{"compound": "AlZn3La4", "space_group": "R-3m", "method": "r2SCAN meta-GGA", "principal EFG component V_zz at the Al site [×10²¹ V/m²]": -0.17, "EFG asymmetry parameter η at the Al site": 0.00, "unsigned quadrupole coupling constant (QCC) of Al [MHz]": 0.613, "highest nuclear quadrupole resonance frequency of aluminum [MHz]": 0.184}
{"compound": "Ba3PdPt", "space_group": "C2/m", "method": "r2SCAN meta-GGA", "principal EFG component V_zz at the Pd site [×10²¹ V/m²]": -7.77, "EFG asymmetry parameter η at the Pd site": 0.67, "unsigned quadrupole coupling constant (QCC) of Pd [MHz]": 124, "highest nuclear quadrupole resonance frequency of palladium [MHz]": 34.7}
{"compound": "MgCoCl4·8H2O", "space_group": "P-1", "method": "r2SCAN+U+rVV10", "principal EFG component V_zz at the Mg site [×10²¹ V/m²]": -0.27, "EFG asymmetry parameter η at the Mg site": 0.42, "unsigned quadrupole coupling constant (QCC) of Mg [MHz]": 1.32, "highest nuclear quadrupole resonance frequency of magnesium [MHz]": 0.382, "principal EFG component V_zz at the Co site [×10²¹ V/m²]": 8.74, "EFG asymmetry parameter η at the Co site": 0.83}
{"compound": "InSr4O5", "space_group": "I4", "method": "r2SCAN meta-GGA", "principal EFG component V_zz at the Sr site [×10²¹ V/m²]": 2.09, "EFG asymmetry parameter η at the Sr site": 0.69, "unsigned quadrupole coupling constant (QCC) of Sr [MHz]": 15.4, "highest nuclear quadrupole resonance frequency of strontium [MHz]": 2.46, "principal EFG component V_zz at the In site [×10²¹ V/m²]": -10.2, "EFG asymmetry parameter η at the In site": 0.00}
{"compound": "trinickel silicide (Ni3Si)", "space_group": "I4/mmm", "method": "r2SCAN meta-GGA", "principal EFG component V_zz at the Si site [×10²¹ V/m²]": -0.24, "EFG asymmetry parameter η at the Si site": 0.00}
{"compound": "IrNiTa", "space_group": "Cmcm", "method": "r2SCAN meta-GGA", "principal EFG component V_zz at the Ta site [×10²¹ V/m²]": 15.1, "EFG asymmetry parameter η at the Ta site": 0.20, "unsigned quadrupole coupling constant (QCC) of Ta [MHz]": 1154, "highest nuclear quadrupole resonance frequency of tantalum [MHz]": 246, "principal EFG component V_zz at the Ni site [×10²¹ V/m²]": 2.02, "EFG asymmetry parameter η at the Ni site": 0.62}
{"compound": "BaSrPt2Ga2", "space_group": "P-3m1", "method": "r2SCAN meta-GGA", "principal EFG component V_zz at the Ba site [×10²¹ V/m²]": -15.3, "EFG asymmetry parameter η at the Ba site": 0.00, "unsigned quadrupole coupling constant (QCC) of Ba [MHz]": 87.1, "highest nuclear quadrupole resonance frequency of barium [MHz]": 43.5, "principal EFG component V_zz at the Sr site [×10²¹ V/m²]": -4.86, "EFG asymmetry parameter η at the Sr site": 0.00}
{"compound": "SnInNa2Cl5", "space_group": "Cmc21", "method": "r2SCAN+rVV10", "principal EFG component V_zz at the In site [×10²¹ V/m²]": -4.21, "EFG asymmetry parameter η at the In site": 0.61, "unsigned quadrupole coupling constant (QCC) of In [MHz]": 78.5, "highest nuclear quadrupole resonance frequency of indium [MHz]": 12.7, "principal EFG component V_zz at the Sn site [×10²¹ V/m²]": -7.54, "EFG asymmetry parameter η at the Sn site": 0.21}
{"compound": "In6Pd5La7Ge3", "space_group": "P-6", "method": "r2SCAN meta-GGA", "principal EFG component V_zz at the Ge site [×10²¹ V/m²]": 10.2, "EFG asymmetry parameter η at the Ge site": 0.33, "unsigned quadrupole coupling constant (QCC) of Ge [MHz]": 48.1, "highest nuclear quadrupole resonance frequency of germanium [MHz]": 7.95}
{"compound": "SrGaAl3", "space_group": "I4mm", "method": "r2SCAN meta-GGA", "principal EFG component V_zz at the Sr site [×10²¹ V/m²]": 1.85, "EFG asymmetry parameter η at the Sr site": 0.00, "unsigned quadrupole coupling constant (QCC) of Sr [MHz]": 13.6, "highest nuclear quadrupole resonance frequency of strontium [MHz]": 2.27, "principal EFG component V_zz at the Ga site [×10²¹ V/m²]": -0.83, "EFG asymmetry parameter η at the Ga site": 0.00}
{"compound": "BiPt12Mg3", "space_group": "P4/mmm", "method": "r2SCAN meta-GGA", "principal EFG component V_zz at the Bi site [×10²¹ V/m²]": 20.6, "EFG asymmetry parameter η at the Bi site": 0.00, "unsigned quadrupole coupling constant (QCC) of Bi [MHz]": 210, "highest nuclear quadrupole resonance frequency of bismuth [MHz]": 35.0}
{"compound": "LiSr2SiO4F", "space_group": "P21/m", "method": "r2SCAN meta-GGA", "principal EFG component V_zz at the F site [×10²¹ V/m²]": -1.75, "EFG asymmetry parameter η at the F site": 0.50}